Ga2HfZrP4F2 (Imm2) by PET-OMAD-S+D3(BJ) (machine-learned potential) → volume per atom 18.3 Å3/atom
InSc2N3 (P3m1) by MACE-MPA-0 (machine-learned potential) → volume per atom 15.2 Å3/atom
ZrTi5 (P-6m2), at 10 GPa by PBEsol → volume per atom 16.3 Å3/atom
In2Ga2As3Sb (P3m1) by r²SCAN+rVV10 → volume per atom 26.9 Å3/atom
ordered In0.5Al1.5O3 (Cm) by SevenNet-l3i5 (machine-learned potential) → volume per atom 10.4 Å3/atom
ordered Cd0.5Hg0.5Se (R3m) by Stillinger-Weber (force field) → volume per atom 27.9 Å3/atom
Sc3B5N8 (Pmm2) by rev-vdW-DF2 → volume per atom 9.9 Å3/atom
ordered Zr0.5Ti0.5Si2 (C2/m), (010)-plane biaxial strain: +0.5% by PBEsol → volume per atom 15.2 Å3/atom